{"formula": "tetragonal CFeY2Zn", "sg": "P4/mmm", "xc": "vdW-DF3-opt1", "mean atomic volume [A^3/atom]": 17}
{"formula": "trigonal Al2N2TaTi3", "sg": "P3m1", "xc": "r2SCAN+SOC", "mean atomic volume [A^3/atom]": 13}